DFT results

Within r2SCAN+rVV10, CuMnIn2Te4 (space group I-42m, No. 121) is found to have a plasma frequency of 2.14 eV, a rms Fermi velocity of 3.62 ×10⁵ m/s, a resistivity times mean free path of 45.3 ×10⁻¹⁶ Ω m², a lowest plasma frequency of 2.11 eV, a highest plasma frequency of 2.20 eV and a resistivity times mean free path along best axis of 42.9 ×10⁻¹⁶ Ω m².
Sc2MnPdC (space group P4/mmm) was studied in r²SCAN, where its nearest neighbours (Mn–C) equals 1.92 Å, its nearest neighbours (Sc–C) equals 2.25 Å and its nearest neighbours (Sc–Pd) equals 2.96 Å.
La2MgNbO6 (space group P2_1/c, No. 14) was studied in r²SCAN, where its quadrupole coupling size (Mg) equals 1.04 MHz, its highest NQR line (Mg) equals 0.276 MHz, its field gradient Vzz (Nb) equals -9.40 ×10²¹ V/m², its field gradient's asymmetry (Nb) equals 0.07, its quadrupole coupling size (Nb) equals 72.7 MHz and its highest NQR line (Nb) equals 12.1 MHz.
Ba2CuH5 (space group I4mm) was studied in r²SCAN, where its energy of formation equals -0.44 eV per atom.
Within r²SCAN, Ta5Ge3 (space group I4/mcm, No. 140) is found to have a shear modulus of 119 GPa, a Young's modulus of 301 GPa, a Poisson ratio of 0.27, a density of 14.1 g/cm³, a hydrostatic bulk modulus of 215 GPa and a universal anisotropy index of 0.05.
Within r²SCAN, Ta4PtSi (space group P4/mcc, No. 124) is found to have a field gradient Vzz (Ta) of 9.73 ×10²¹ V/m², a field gradient's asymmetry (Ta) of 0.13, a quadrupole coupling size (Ta) of 746 MHz, a highest NQR line (Ta) of 160 MHz, a field gradient Vzz (Si) of 3.88 ×10²¹ V/m² and a field gradient's asymmetry (Si) of 0.00.
K2BaCeS4 (space group Imma) was studied in r2SCAN+rVV10, where its mean electron mass equals 23.00 electron masses.
Sb3Te (space group Cmcm, No. 63) was studied in r2SCAN+rVV10, where its absorption of a small sphere in water (400 to 700 nm) equals 6.1 μm²/μm³ and its absorption of a small sphere in water (700 to 1350 nm) equals 1.5 μm²/μm³.
NiF3 (space group R-3) was studied in r2SCAN+U, where its elastic constant (C15) equals -10.1 GPa.
KLiSiP2 (space group C2/m, No. 12) was studied in r²SCAN, where its distance to the next valence band equals 0.51 eV.
Within HSE, Y3IrTe2 (space group Immm, No. 71) is found to have a computed band gap of 0.00 eV.
Within r²SCAN, Rb2AgF3 (space group C2/c, No. 15) is found to have a computed least direct gap of 2.89 eV.
C18H18N2O6 (space group P-1, No. 2) was studied in r2SCAN+rVV10, where its electron density of states mass equals 3.7 m_e, its effective density of conduction states at 300 K equals 1.8e+20 per cm³, its distance to the next conduction band equals 0.13 eV, its hole mass equals 13 m_e, its hole density of states mass equals 8.5 m_e and its effective density of valence states at 300 K equals 6.3e+20 per cm³.
Zr6Pd7Al16 (space group Fm-3m, No. 225) was studied in r²SCAN, where its unscreened plasma energy of free electrons equals 2.72 eV, its lowest plasmon equals 17.18 eV, its sunlight absorbed by an opaque piece equals 46 %, its daylight through a 10 nm film equals 19 % and its mean interband ε2 from 800 to 2500 nm equals 25.
Within HSE, NiCo2Te4 (space group C2/m) is found to have a computed band gap of 0.00 eV.
Within r2SCAN+U, NaTlUBr6 (space group P-31c, No. 163) is found to have a mean Bader basin volume (Na) of 9.8 Å³, a mean Bader basin volume (Tl) of 34.5 Å³, a mean Bader basin volume (U) of 20.3 Å³ and a mean Bader basin volume (Br) of 43.6 Å³.